Calculated properties

NiVO2 (R-3m) | r2SCAN+U | largest local moment 2.24 μB | saturation magnetisation μ_0M_s 0.00 T | ferromagnetic stabilization energy relative to the lowest competing magnetic order -95 meV per magnetic atom
Cu2O3V (P-62c, No. 190) | r2SCAN+U | largest local moment 0.88 μB | saturation magnetisation μ_0M_s 0.00 T | ferromagnetic stabilization energy relative to the lowest competing magnetic order -3 meV per magnetic atom
ZnPdV2O6 (P2/m) | r2SCAN+U (remark: the magnetic order is undecided) | largest local moment 0.69 μB | saturation magnetisation μ_0M_s 0.00 T | absolute spin polarisation at the Fermi level 0.00 %
CoMnO5Y (P-1, No. 2) | r2SCAN+U | largest local moment 2.95 μB | saturation magnetisation μ_0M_s 0.88 T